1. elementary step HCOOH* ⟶ HCOO* + H* on a Ru(0001) surface precovered with 1,5-cyclooctadiene at 1.3 nm⁻², 1.59 nm² cell, cod: 1,5-cyclooctadiene: RPBE//rev-vdW-DF2 (remark: the clean surface's cell may differ in width) difference in gas-referenced transition-state energy between the covered and clean surfaces (covered − clean) 0.02 eV
2. elementary step HCOOH(ad) → HCOO(ad) + H(ad) on acac-modified Rh(111) (ligand density 1.9 nm⁻²), 1.57 nm² cell, acac: acetylacetonate: rev-vdW-DF2 (remark: this method missed its lab check on clean surfaces' barriers; the clean surface's value is doubtful; the clean surface's cell may differ in width) difference in gas-referenced transition-state energy between the covered and clean surfaces (covered − clean) -0.19 eV
3. reaction Ti(N(CH3)2)2Cl2* → Ti(N(CH3)2)2Cl* + Cl* on Al-terminated Al3Ti(110) precovered with 17.1 H per nm², 1.4 nm² of surface per periodic cell: r2SCAN+rVV10//rev-vdW-DF2 (remark: the same calculation in rev-vdW-DF2 missed its lab check on clean surfaces' barriers; the barrier may be far too high, as the path may not begin at the reactant's lowest pose; the layer rearranges into a higher form than its reference, and a lower one may exist; the search may have missed a lower arrangement of the layer; it binds differently on the clean surface) difference in gas-referenced transition-state energy between the covered and clean surfaces (covered − clean) 1.02 eV
4. reaction NiCp(NO)* → Ni(NO)* + (Cp)* on Ni-terminated δ-Ni2Si(100) (axes b < a < c) precovered with 4.8 I per nm², 1.05 nm² of surface per periodic cell: r2SCAN+rVV10//rev-vdW-DF2 (remark: the same calculation in rev-vdW-DF2 missed its lab check on clean surfaces' barriers; the saddle has no imaginary mode on a rigid slab; the clean surface was searched harder than the layer; it binds differently on the clean surface) difference in gas-referenced transition-state energy between the covered and clean surfaces (covered − clean) 1.29 eV
5. MoO₂F₂* → MoOF₂* + O* on Mo(110) with 10.7 × 10¹⁴ O atoms/cm² present beforehand, 1.12 nm² of surface per periodic cell: RPBE//rev-vdW-DF2 (remark: the layer has a lower arrangement that the search missed; the barrier may be far too high, as the path may not begin at the reactant's lowest pose; the layer rearranges into a higher form than its reference, and a lower one may exist; the clean surface was searched harder than the layer) difference in gas-referenced transition-state energy between the covered and clean surfaces (covered − clean) 2.70 eV
6. H₂O* → OH* + H* on Ir(111) precovered with 7.8 CO/nm², 1.03 nm² of surface per periodic cell: RPBE//rev-vdW-DF2 (remark: the layer rearranges into a higher form than its reference, and a lower one may exist; it binds differently on the clean surface) difference in gas-referenced transition-state energy between the covered and clean surfaces (covered − clean) 0.60 eV
7. reaction Ru(C6H6)(chd)* → Ru(chd)* + C6H6* on Al-terminated RuAl(100) precovered with 22.3 Ru per nm², 1.61 nm² cell, chd: 1,3-cyclohexadiene: r2SCAN+rVV10//rev-vdW-DF2 (remark: the same calculation in rev-vdW-DF2 missed its lab check on clean surfaces' barriers; the saddle has no imaginary mode on a rigid slab; the program warned about an electronic state; the search may have missed a lower arrangement of the layer; an earlier saddle may be higher; it binds differently on the clean surface; the clean surface's value is doubtful) difference in gas-referenced transition-state energy between the covered and clean surfaces (covered − clean) -7.78 eV
8. SiCl₄* dissociation to SiCl₃* and Cl* on the Co/Si-terminated CoSi(100) surface with 13.7 preadsorbed Si atoms per nm², 1.17 nm² of surface per periodic cell: r2SCAN+rVV10//rev-vdW-DF2 (remark: the same calculation in rev-vdW-DF2 missed its lab check on clean surfaces' barriers; the saddle is mainly another motion than the bond's breaking; the slab's lower magnetic state isn't used; it binds differently on the clean surface) difference in gas-referenced transition-state energy between the covered and clean surfaces (covered − clean) 0.35 eV